GGA-PBE predicts that a neutral native yttrium interstitial in YNaAsBr (P4/mmm) (32-atom host supercell, chemical potentials taken from the elemental phases) (remark: doubtful: it includes the strain energy of another functional's geometry) has an E_form of 3.17 eV. GGA-PBEsol gives the (010) facet of GeSiO4 (Pc) (7.1 Å thick film) a CBM depth below vacuum of 4.91 eV. PBE+D3 predicts that the (100) facet of Al2GaSbAs2 (I-4m2) (8.4 Å thick film) has an ionisation energy of 4.86 eV. MACE-MPA-0 (machine-learned potential) gives a neutral germanium monovacancy (site 6 of 6) in Ge3Si (P-1) (32-atom simulation cell, Ge-rich chemical potentials) an E_form of 2.15 eV.